Calculated properties

formula & symmetry & method & remark & result \\
\hline
YSbV$_2$O$_8$ & P2, no. 3 & DFT-r2SCAN & doubtful & directionally averaged hole effective mass (harmonic mean) 1.811 m0 \\
BeZnTeS & Cm, no. 8 & GLLB-SC & doubtful & directionally averaged hole effective mass (harmonic mean) 0.349 m0 \\
ScSn2NbO6 & Amm2 & LMBJ & - & directionally averaged hole effective mass (harmonic mean) 0.717 m0 \\
Sc$_4$In$_3$N$_7$ & R$\bar{3}$m, no. 166 & vdW-DF2 & - & directionally averaged hole effective mass (harmonic mean) 0.442 m0 \\
Ba2MgB2S6 & C2/m & WC & doubtful & directionally averaged hole effective mass (harmonic mean) 0.671 m0 \\
Ca6SSe5 & C2/m & r²SCAN+D4 & - & directionally averaged hole effective mass (harmonic mean) 0.445 m0 \\
In$_2$AlGa$_3$N$_6$ & P1, no. 1 & r²SCAN+D3(BJ) & - & directionally averaged hole effective mass (harmonic mean) 0.405 m0 \\
PbZrP$_2$O$_8$ & P$\bar{3}$m1, no. 164 & DFT (LDA) & doubtful & directionally averaged hole effective mass (harmonic mean) 3.954 m0 \\
Sr2CdSe3 & Immm & DFT (LDA) & - & directionally averaged hole effective mass (harmonic mean) 0.506 m0 \\
Pb$_3$SnO$_6$ & R$\bar{3}$, no. 148 & DFT-PBEsol & - & directionally averaged hole effective mass (harmonic mean) 1.563 m0; shear modulus (VRH average) 50.25 GPa; Hill Young's modulus E$_H$ 130.0 GPa; single-crystal elastic constant C11 190.4 GPa; single-crystal elastic constant C12 97.72 GPa \\
scandium orthotantalate (ScTaO$_4$) & I4$_1$/amd, no. 141 & DFT-PBEsol & - & directionally averaged hole effective mass (harmonic mean) 1.752 m0 \\
trititanium tetranitride (Ti$_3$N$_4$) & R$\bar{3}$m, no. 166 & mBJ & - & directionally averaged hole effective mass (harmonic mean) 0.291 m0 \\
Mg$_2$Zn$_3$STe$_4$ & R3m, no. 160 & DFT-PBEsol & - & directionally averaged hole effective mass (harmonic mean) 0.274 m0; shear modulus (VRH average) 16.79 GPa; Hill Young's modulus E$_H$ 44.85 GPa; single-crystal elastic constant C11 69.98 GPa; single-crystal elastic constant C12 32.13 GPa \\
Pb5S4Se & R-3m & DFT-r2SCAN & doubtful & directionally averaged hole effective mass (harmonic mean) 0.146 m0 \\
CsBeBr3 & Cmc21 & DFT-PBEsol & - & directionally averaged hole effective mass (harmonic mean) 1.560 m0 \\
CaBi$_2$TiO$_6$ & R3, no. 146 & MS1 & - & directionally averaged hole effective mass (harmonic mean) 2.263 m0 \\